First-principles data

r²SCAN on r²SCAN+rVV10 geometries predicts that a surface Ru atom (bonded to H and 12 Ru; 2.1 Å below the adsorbate-free surface's top heavy atom; one of 3 alike) beside intact adsorbed SiH2(NEt2)2 on Ru(0001) with 1 ML of H in fcc sites (adsorbed at an areal density of 0.63/nm²) (remark: at best metastable, as a reacted form is lower) has a Bader charge of Ru (ground state) of 0.04 e and a Bader charge of Ru (with the core hole, counting its charge) of -0.26 e.
PW6B95-D3(BJ)//ωB97X-D3(BJ) predicts that the gas-phase ligand exchange B(CH3)3 + Si(CH3)3(N(CH3)2) → B(CH3)2(N(CH3)2) + Si(CH3)4 (remark: not checked against measurements) has an activation enthalpy at 298 K (from separated reactants, singlet path) of 131.5 kJ/mol.
RPBE//r²SCAN+rVV10 gives the removal of one surface atom as HfF4(g) on fluorinated monoclinic HfO₂(001) at 7.6 bridging F per square nanometre, following adsorption of 5.7 HF per square nanometre (1.05 nm² surface cell) (remark: not checked against measurements; a rebuilt layer, which a real surface needn't reach; an upper bound; the starting surface has a lower form) a removal energy (at the easiest site found, with any ligands taken from the surface) of 1.32 eV.
HISS predicts that an O-for-Sb substitution (OSb) in cubic GaSb (M_tot = 1 μ_B at q = 0, M_tot = 0 μ_B at q = -1, metastable state at q = -1) (remark: one charge is never the lowest (negative U); this method missed its lab check) has a transition level above valence band (0/-1) of 0.72 eV and a transition level below conduction band (0/-1) of 0.36 eV.
transition-state theory on ωB97M-V//r²SCAN+rVV10 predicts that the reaction O-Mn(C5H5)* + H2S → O-Mn(SH)* + CpH (co-reactant's ligand exchange; following O-H* + MnCp2 → O-Mn(C5H5)* + CpH; the grafted Mn is bonded to one O and one OH of the surface) on α-cristobalite SiO2(101) with 4.9 single silanols per nm² (1.63 nm² cell) (remark: r2SCAN+rVV10 missed its lab check on barriers; the reference surface isn't in its lowest form; the reference surface relaxed to a lower form) has a log10 of the rate constant of crossing the barrier in s⁻¹ (from the adsorbed state, 300 °C) of 6.8 and a log10 of the rate constant of crossing the barrier in s⁻¹ (from the adsorbed state, 400 °C) of 7.6.
LAK on r²SCAN geometries predicts that CdTe (F-43m) with Br replacing 3.12% of the Te atoms (4.5×10²⁰ cm⁻³) (periodic dopant array, charge state q = 0, cell fixed to the undoped r2SCAN+rVV10 lattice, no SOC) (remark: the same calculation in HSE06 missed its lab check) has a rise of the absorption edge (undoped host with as many electrons in rigid bands) of 1.079 eV, an optical effective mass (undoped host with as many electrons in rigid bands) of 0.356 m_e and a unscreened plasma energy (undoped host with as many electrons in rigid bands) of 1.32 eV.
PBE0-D3(BJ)/SMD//B3LYP-D4 with 12 explicit outer waters predicts that the aqueous equilibrium [Pt(C2H3O2)(H2O)3]⁺ ⇌ [Pt(C2H3O2)(OH)(H2O)2] + H⁺ (ligand, in any protonation state: acetate) (remark: the same calculation in ωB97M-V/SMD missed its lab check; the method's mean absolute error on like measurements is 2.2 log units) has a pKa at 25 °C of 0.9.
DFT (r2SCAN) gives Fe at the Σ5 (210)[001] symmetric tilt grain boundary in fcc Cu (substituting for Cu 2.6 Å from the boundary plane, one solute atom per 0.86 nm²) (remark: this method missed its lab check) a segregation energy from a substitutional site in bulk Cu (negative if bound) of -0.04 eV.
r²SCAN+rVV10 gives initially bare 4H-SiC(11-20) after adsorption of 29.8 H per nm² (1.07 nm² surface cell) (remark: a rebuilt layer, which a real surface needn't reach) a mean Bader charge before the modification (lifted surface Si bonded to 2 H of the added atoms) of 2.74 e and a mean Bader charge after the modification (lifted surface Si bonded to 2 H of the added atoms) of 2.84 e.
optB88-vdW//rev-vdW-DF2 gives SiH₃Cl* scission to SiH₂Cl* + H* on Si-terminated PtSi (011) (axis convention b < a < c) precovered by 17.7 Pt nm⁻² (surface cell area 1.58 nm²) (remark: the same calculation in rev-vdW-DF2 missed its lab check on clean surfaces' barriers; an adsorbed state may be short-lived; it may split as it lands; the path may rise further; only an estimate, as no saddle converged; further bonds break past the saddle; the top lies below the separated reactants or products) an activation barrier from the adsorbed reactant of -0.03 eV.
r²SCAN with semicore states predicts that an O atom (bonded to 2 In and 1 Zn at 1.93 to 2.13 Å) in amorphous In-Ga-Zn-O (In:Ga:Zn = 5:1:6) (quenched structure 5, no defects) (remark: such values missed their lab check; a learned potential made the glass) has a quadrupole coupling C_Q of ¹⁷O of 2.91 MHz.
optB86b-vdW gives a bilayer of GaSe-type Ga2SSe (Se-Ga-Ga-S from the bottom) on GaS in AbbA CbbC stacking (sites lettered from the bottom, anions in capitals, strained to a common lattice) (remark: not checked against measurements) an electrostatic potential step (vacuum above minus below) of -236.6 mV, an interlayer shear mode of rigid layers of 14.8 cm-1 and an interlayer breathing mode of rigid layers of 27.4 cm-1.
r²SCAN + Kubo-Greenwood on PBEsol geometries gives randomly distributed O interstitials in orthorhombic Co2 Si1 (Pnma, orthorhombic) (3.1 per 100 host sites, ferromagnetic initial configuration, static lattice, directionally averaged) (remark: not checked against measurements; may be somewhat high, as the method gives the perfect crystal a resistivity too; unreliable and perhaps mostly an artifact, as the method gives even the perfect crystal a sizable resistivity; the host has few or slow carriers, so it may be off severalfold; any ferromagnetism of this host is weak, and may not be real; this functional tends to overestimate metals' moments) a residual resistivity of one spin channel alone (spin parallel to the starting moments) of 230 μΩ cm and a residual resistivity of one spin channel alone (spin antiparallel to the starting moments) of 280 μΩ cm.
DFT (r2SCAN) predicts that layered hexagonal (held flat) GaN with Mg on 12.5% of the cation sites and Sn on 12.5% of the cation sites (stress-free, one quasi-random Ga36Mg6Sn6N48 cell) (remark: the same calculation in HSE06 missed its lab check) has a calculated band gap (counting any defect levels) of 1.08 eV.
optB88-vdW on rev-vdW-DF2 geometries predicts that an ordered monolayer of the carboxylic acid C11H5F17O2 (R-COOH → RCOO* + H*, R = 1H,1H,2H,2H-perfluorodecyl, H* on a surface anion) on unfunctionalized MgO(100) (remark: this kind of calculation missed its lab check) has a packing density with the lowest energy per molecule (out of 2.84, 3.25 and 3.79) of 3.79 molecules/nm².
PBEsol ΔSCF on r²SCAN+rVV10 geometries gives a W atom (in C4O4W; bonded to 4 C, and to 3 Co of the surface) of the adsorbed product of the step W(CO)5* → W(CO)4* + CO* (earlier: W(CO)6 dissociates at its bond to CO) on Co(0001) (clean surface) (adsorbed at an areal density of 1.19/nm²) (remark: its lab check passed, but had no case like this; its calibration, in a metal, may not carry over; the product may have lower forms; less sure for a transition metal in a compound) a core-level W 4f7/2 binding energy (from the Fermi level, calibrated to one measured line) of 30.79 eV.
optB88-vdW//rev-vdW-DF2 predicts that HCOO on Rh(111) with 1.9 preadsorbed MeCp ligands per nm² (surface cell area 1.57 nm²) (remark: the same calculation in rev-vdW-DF2 missed its lab check on clean surfaces) has a formation energy (against H2O(g), CH4(g) and H2(g)) of 0.83 eV.
TASK predicts that missing O atom with S added, near the boundary of amorphous SiO₂ on amorphous InGaZnO₄ (model 2) (z = 1.3 Å into amorphous InGaZnO₄, with z = 0 at interface 2) (remark: one site in one model; shallow levels aren't counted; the passivant doesn't stay bonded at the defect; includes a wider rearrangement of the stack; a more oxidized form may be more stable; its depth differs with its charge) has a stable charge with the Fermi level at the VBM of amorphous InGaZnO4 of 6 e.
r²SCAN with semicore states predicts that an O atom (bonded to 1 In, 1 Ga and 1 Zn at 1.79 to 2.26 Å) in amorphous In-Ga-Zn-O (In:Ga:Zn = 1:4:1) (quenched structure 5, no defects) (remark: such values missed their lab check; a learned potential made the glass) has a quadrupole coupling C_Q of ¹⁷O of 5.50 MHz.
r²SCAN+rVV10 predicts that a two-layer MoSSe stack with atomic planes S, Mo, Se, Se, Mo, S from bottom to top, under interlayer sliding from AbA BcB into AbA CaC stacking (2 GPa out-of-plane compression, bottom-to-top site notation, anions capitalized) (remark: not checked against measurements) has an energy of a shear domain wall (Frenkel-Kontorova model) of 1.140 eV/nm, an energy of a tensile domain wall (Frenkel-Kontorova model) of 1.846 eV/nm and a width of a tensile domain wall (Frenkel-Kontorova model) of 5.18 nm.
DFT (PBEsol) predicts that Mo2C (Pbcn) (ζ-Fe2N-type structure, axes a < c < b, in shear on (010) along [100], other stresses relaxed) (remark: the same calculation in r2SCAN missed its lab check; in r2SCAN an instability sets in before the peak) has an ideal shear strength (first peak of the true stress) of 29.2 GPa.
RPBE//rev-vdW-DF2 predicts that loss of one Br atom from adsorbed SiBr₃I to the surface, forming SiBr₂I* and Br*, on Si-terminated Mo₅Si₃(110) (remark: DFT didn't follow the whole path) has an energy of the transition state relative to the gas-phase reactant of 0.53 eV.
r²SCAN on HSE06 geometries gives the complex formed by a Mn-for-Ga substitution and the N self-interstitial (Mn(Ga)–Nᵢ) in hexagonal GaN (charge +1, spin 2, about Cs symmetry, nucleus: Mn with 5 N at 1.83 to 2.03 Å, part of the defect and with the most spin) (remark: a state with opposed spins is lower; not HSE06's ground state) a net spin on the atom (in its Voronoi cell) of 2.989 electrons.
hybrid DFT (HSE06) predicts that V_O near the HfSiO₄/Si(001) interface (Si-coordinated site (CN = 2) in a-HfSiO₄, d = 0.8 Å from interface 1, upper Si(001) face in contact with HfSiO₄) (remark: one site in one model; one charge is only metastable; a nearby site is lower; a lower state of another sort isn't counted; this method missed its lab check; includes rebonding) has a mass-weighted displacement ΔQ between the charge states (+1/0) of 12.1 amu^½ Å.